First-principles data

* cubic CuI(111)A/Ag$_2$BaSnS$_4$(100) heterostructure: r2SCAN+rVV10 with HSE06 band edges band offset VBM(film) − VBM(substrate) -0.612 eV, band offset CBM(film) − CBM(substrate) 0.623 eV
* ScN(100)/SrMg$_2$N$_2$(0001) heterostructure: r2SCAN+rVV10 with HSE06 band edges band offset VBM(film) − VBM(substrate) 0.593 eV, band offset CBM(film) − CBM(substrate) -1.43 eV
* F-43m CdSe(110) on I41/amd LuPO4(100): r2SCAN+rVV10 with HSE06 band edges band offset VBM(film) − VBM(substrate) 2.81 eV, band offset CBM(film) − CBM(substrate) -4.09 eV
* rhombohedral Al$_2$O$_3$(01-12)/KO(111) heterostructure, fit 2: r2SCAN+rVV10 with HSE06 band edges band offset VBM(film) − VBM(substrate) -2.98 eV, band offset CBM(film) − CBM(substrate) 0.982 eV
* NaF(100)/Y$_2$Ti$_2$O$_7$(100) heterostructure: r2SCAN+rVV10 with HSE06 band edges band offset VBM(film) − VBM(substrate) -2.65 eV, band offset CBM(film) − CBM(substrate) 1.69 eV
* SrHfO$_3$(010)/orthorhombic SrZrO$_3$(010) heterostructure: r2SCAN+rVV10 with HSE06 band edges band offset VBM(film) − VBM(substrate) 0.0993 eV, band offset CBM(film) − CBM(substrate) 0.538 eV
* SnO$_2$(101)/LiRhO$_2$(10-14) heterostructure: r2SCAN+rVV10 with HSE06 band edges band offset VBM(film) − VBM(substrate) -1.53 eV, band offset CBM(film) − CBM(substrate) -2.06 eV
* NaBr(100)/AlAs(110) heterostructure: r2SCAN+rVV10 with HSE06 band edges band offset VBM(film) − VBM(substrate) -2.05 eV, band offset CBM(film) − CBM(substrate) 1.30 eV
* SnO$_2$(100)/SrSi$_6$N$_8$(100) heterostructure: r2SCAN+rVV10 with HSE06 band edges band offset VBM(film) − VBM(substrate) -1.56 eV, band offset CBM(film) − CBM(substrate) -3.15 eV
* SrHCl(001)/BaSnO$_3$(110) heterostructure, fit 3: r2SCAN+rVV10 with HSE06 band edges band offset VBM(film) − VBM(substrate) 1.57 eV, band offset CBM(film) − CBM(substrate) 4.03 eV
* SrTiO$_3$(110)/CuGaS$_2$(101) heterostructure: r2SCAN+rVV10 with HSE06 band edges band offset VBM(film) − VBM(substrate) -1.96 eV, band offset CBM(film) − CBM(substrate) -0.808 eV
* CdZnTe$_2$(100) [zincblende (110)]/MgGeP$_2$(110) heterostructure: r2SCAN+rVV10 with HSE06 band edges band offset VBM(film) − VBM(substrate) 0.123 eV, band offset CBM(film) − CBM(substrate) -0.434 eV